{"formula": "perovskite SrTiO3 with 1 Na for Sr and 1 F for O in 4 formula units", "case": "lowest arrangement found, stress-free, space group Cm, pseudocubic axes a ≤ b ≤ c", "xc": "PBEsol on r2SCAN+rVV10 geometries", "remark": "not checked against measurements", "mean Z*aa(Sr) [e]": 2.42, "mean Born effective charge Z*bb of Sr [e]": 2.59, "average c-axis Born charge of strontium [e]": 2.56, "mean Z*aa(Na) [e]": 1.15, "mean Born effective charge Z*bb of Na [e]": 1.13, "average c-axis Born charge of sodium [e]": 1.12}
{"formula": "hydroxylated monoclinic HfO2(-111) with 2.3×10¹⁴ cm⁻² terminal and 2.3×10¹⁴ cm⁻² bridging OH groups", "case": "reaction O-H* + SiMe2(NMe2)2 → O-SiMe2(NMe2)* + HNMe2 (first ligand exchange), 1.31 nm² supercell", "xc": "RPBE//r2SCAN+rVV10", "remark": "r2SCAN+rVV10 missed its lab check on barriers; a higher saddle may lie on the way; a lower path may exist; other bonds change too; the barrier may be largely the molecule's release from another site", "energy barrier of the reverse surface reaction, from adsorbed products [eV]": 1.42}
{"formula": "melt-quenched amorphous InGaZnO4 (quench rate 3 K/ps)", "case": "Ga atom (with a share of the trapped electrons; neighbours O at 1.84, 1.89 and 1.99 Å; nearest metal In at 2.81 Å; 1.64 Å from the defect) at an O vacancy (charge 0; the missing O was bonded to 2 In and 1 Ga; nearest metals Ga at 1.6 Å, In at 1.8 Å, In at 2.4 Å, Ga at 3.3 Å and Zn at 3.4 Å)", "xc": "DFT (r2SCAN)", "remark": "such values missed their lab check; a learned potential made the glass", "C_Q (e²qQ/h) of ⁷¹Ga [MHz]": 17.9, "quadrupolar asymmetry": 0.53}
{"formula": "the reaction Si2H6* → SiH3SiH2* + H* on Rh(111) precovered with 1.9 acac per nm²", "case": "1.57 nm² cell, acac: acetylacetonate", "xc": "r2SCAN+rVV10//rev-vdW-DF2", "remark": "the same calculation in rev-vdW-DF2 missed its lab check on clean surfaces' barriers; an adsorbed state may be short-lived; only a state on top of the layer, and a chemisorbed one may have been missed; it may split as it lands; the saddle is mainly another motion than the bond's breaking; the slab's lower magnetic state isn't used", "activation energy from the adsorbed reactant [eV]": 0.32}
{"formula": "Hf in place of one Cu atom 1.8 Å below the Cu(100) surface", "xc": "BEEF-vdW on rescaled rev-vdW-DF2 geometries", "remark": "the same calculation in rev-vdW-DF2 missed its lab check on pure metals", "Hf-for-Cu substitution energy vs. solid hafnium and copper [eV]": 0.09, "segregation energy relative to the equivalent site 5.4 Å below the surface (negative if this site is favored) [eV]": -0.10}
{"formula": "Al at the (10-12)[1-210] symmetric tilt grain boundary of hcp Ru", "case": "one impurity atom per 0.69 nm²", "xc": "DFT (r2SCAN)", "remark": "only its sign was checked against measurements", "Rice-Wang change in work of separation per solute atom, solute at its most stable site on either fracture surface (negative if embrittling) [eV]": -0.57, "W_sep(segregated) − W_sep(clean), solute at the lowest-energy site on either fracture surface [J m⁻²]": -0.13}
{"formula": "Ta(OEt)5 adsorbed on hydroxylated α-Al2O3(0001), with 15.3 bridging OH per nm²", "case": "coverage 0.73 per nm², intact", "xc": "rev-vdW-DF2//r2SCAN+rVV10", "remark": "not checked against measurements; counts from the monomer, though the vapour can be largely dimers", "E_ads (negative for stable adsorption) [eV]": -1.79}
{"formula": "(benzene)(1,3-cyclohexadiene)ruthenium adsorbed on β-Si3N4(0001) with 6.0 NH2 and 6.0 NH per nm²", "case": "coverage 0.67 per nm², intact", "xc": "r2SCAN+rVV10", "shortest non-bonded adsorbate Ru to surface H distance [Å]": 3.24, "largest Ru-C bond length change upon adsorption [Å]": -0.033, "maximum adsorption-induced C–C bond length change [Å]": -0.015}
{"formula": "ZnF2 adsorbate on Mo(110)", "xc": "rev-vdW-DF2", "remark": "an adsorbate has partly split; some starts fell apart, so it may be short-lived", "shortest Zn–Mo bond length between adsorbate and surface [Å]": 2.64, "shortest F–Mo bond length between adsorbate and surface [Å]": 2.00, "longest Zn–F bond in the adsorbed species [Å]": 2.27}
{"formula": "amorphous SiO2 with 4.1 OH per nm²", "case": "N atom (in C5H15N2Si; bonded to 2 C and Si) of the adsorbed product of the step O-H* + SiMe2(NMe2)2 → O-SiMe(NMe2)2* + CH4, coverage 0.69 per nm²", "xc": "PBEsol ΔSCF on r2SCAN+rVV10 geometries", "remark": "its lab check passed, but had no case like this; one small patch, and a learned potential made the glass; the surface is metastable, as it has a lower form; the product may have lower forms", "N 1s BE (vs. E_vac of the adsorbate-free surface, one-point calibration to experiment) [eV]": 404.03}
{"formula": "anatase TiO2", "case": "(001) film strained 50% of the way to the lattice of LaNiO3, space group I41/amd", "xc": "DFT-PBEsol", "remark": "not checked against measurements", "strain energy with respect to the stress-free structure [meV per formula unit]": 0.7, "average in-plane stress σ_avg (> 0 for tension) [GPa]": 1.0, "biaxial misfit strain (+ tensile, − compressive) [%]": 0.34}
{"formula": "the reaction Si3H8* → SiH3SiH2SiH2* + H* on Si-terminated C54-TiSi2(111) precovered with 8.8 Si per nm²", "case": "1.36 nm² cell", "xc": "r2SCAN+rVV10//rev-vdW-DF2", "remark": "not checked against measurements", "energy change of the surface reaction, each species adsorbed on its own [eV]": -0.80}
{"formula": "nickel monosilicide", "sg": "Pnma", "case": "yttrium diffusion via vacancies, replacing nickel, paired with a vacancy on the Ni sublattice, b shortest and c longest axis, rich limits from elemental solids or vacancy formation energy falling to zero, secondary compounds ignored", "xc": "DFT (r2SCAN)", "remark": "this method missed its lab check; diffusion in real samples may be far faster", "activation energy of diffusion with equilibrium vacancies, Ni-rich [eV]": 2.59, "activation energy of diffusion with equilibrium vacancies, Si-rich [eV]": 1.64}
{"formula": "amorphous indium-zinc oxide (1:5 In:Zn)", "case": "H atom (neighbours Zn at 1.67 Å (which has 3 O), Zn at 1.68 Å (3 O); nearest O at 2.27 and 2.49 Å) at interstitial H (charge 0; as H on metal; nearest metals Zn at 1.7 Å, Zn at 1.7 Å, In at 2.8 Å, Zn at 3.0 Å and In at 3.0 Å)", "xc": "DFT (r2SCAN)", "remark": "a learned potential made the glass; the structure isn't a minimum in HSE06; this form is never the stable one in HSE06", "¹H isotropic hyperfine coupling constant [MHz]": 258, "¹H HFCC (smallest-magnitude principal component) [MHz]": 257, "principal hyperfine parameter Aii of ¹H (second largest in magnitude) [MHz]": 258, "A_max(¹H) (hyperfine principal value of largest magnitude) [MHz]": 259}
{"formula": "Ca-substituted polar orthorhombic HfO2 with Ca on 3.12% of cation sites and 1.56% of the O sites vacant to compensate it", "case": "(111)-oriented film, ε = -2% (biaxial), one Hf31CaO63 special quasirandom structure, monodomain, x1 along the long cell axis, x3 along P referenced to fluorite", "xc": "DFT-PBEsol", "remark": "not checked against measurements", "d33,f along the film normal [pm/V]": -3.10}
{"formula": "unsupported (011) nanosheet comprising 7 cationic layers of orthorhombic Pbcn-ZrO2", "case": "Miller indices referred to a 5.0 × 5.6 × 5.2 Å cell, clean surface", "xc": "one-shot HSE06 on r2SCAN+rVV10 orbitals and geometries", "remark": "not checked against measurements", "E(parent bulk) − E(monoclinic P21/c bulk) [meV per cation]": 108.6}
{"formula": "Mo_S–V_S complex with both defects in the same S plane of free-standing monolayer 2H-MoS2", "xc": "rev-vdW-DF2", "remark": "such values missed their lab check", "trap level Et − Ev (1+/0) [eV]": 0.37, "trap depth Ec − Et (1+/0) [eV]": 1.35, "position of the +1/0 defect transition level relative to E_vac [eV]": -5.79, "trap level Et − Ev (0/1-) [eV]": 1.29, "trap depth Ec − Et (0/1-) [eV]": 0.44, "position of the 0/-1 defect transition level relative to E_vac [eV]": -4.87}
{"formula": "protolysis reaction WCl6(g) + HN(CH3)2(g) → W(N(CH3)2)Cl5(g) + HCl(g)", "xc": "ωB97M-V//ωB97X-D3(BJ)", "κ_Eckart (highest TS, 100 °C)": 1, "κ_Eckart (highest TS, 200 °C)": 1, "κ_Eckart (highest TS, 300 °C)": 1, "κ_Eckart (highest TS, 400 °C)": 1}
{"formula": "gas-phase reaction Si2H6 → SiH2 + SiH4", "xc": "PBE0-D3(BJ)", "ΔrH(298 K) [kJ/mol]": 246.4, "ΔrS(298 K, 1 bar) [J/(mol K)]": 138}
{"formula": "elementary step Si2H6* + Cl* → SiH3SiH2* + HCl* on hexagonal MoSi2(10-11) with Si termination", "xc": "harmonic transition-state theory on rev-vdW-DF2", "remark": "this method missed its lab check on barriers", "log10 of the forward rate constant in s⁻¹ at 200 °C, per site at unit coverages": -5.0, "log10 of the forward rate constant in s⁻¹ at 300 °C, per site at unit coverages": -2.0, "log10 of the forward rate constant in s⁻¹ at 400 °C, per site at unit coverages": 0.2}
{"formula": "H-transfer step from adsorbed CCH2OH to the Ir(111) surface, CCH2OH* → CCHOH* + H*", "xc": "r2SCAN+rVV10//rev-vdW-DF2", "remark": "the same calculation in rev-vdW-DF2 missed its lab check", "activation energy from the adsorbed reactant [eV]": 0.43}
{"formula": "gas-phase dissociation CF3C≡CF → CF3CC + F", "case": "parent molecule: tetrafluoropropyne", "xc": "ωB97M-V//ωB97X-D3(BJ)", "remark": "not checked against measurements", "dissociation energy at 0 K [eV]": 5.82}
{"formula": "zinc-blende GaAs", "sg": "F-43m", "case": "vanadium (V, which isn't a vacancy) on Ga's site", "xc": "hybrid DFT (HSE06)", "remark": "spin-orbit coupling matters here, and is left out; less sure for a partly filled d or f shell; a charge may not be stable; this method missed its lab check", "trap level Et − Ev (0/1-) [eV]": 1.25, "trap depth Ec − Et (0/1-) [eV]": 0.11}
{"formula": "gaseous B2H6", "case": "name: diborane", "xc": "ωB97M-V//ωB97X-D3(BJ)", "remark": "the ion is at best metastable", "B-centred 2p character of the orbital holding the additional electron in the structurally rearranged anion [%]": 80, "H-centred 1s character of the orbital holding the additional electron in the structurally rearranged anion [%]": 14, "excess-electron orbital weight outside the occupied shells of the isolated atoms (rearranged anion) [%]": 5, "root-mean-square radius of the orbital occupied by the excess electron in the rearranged anion [Å]": 1.7}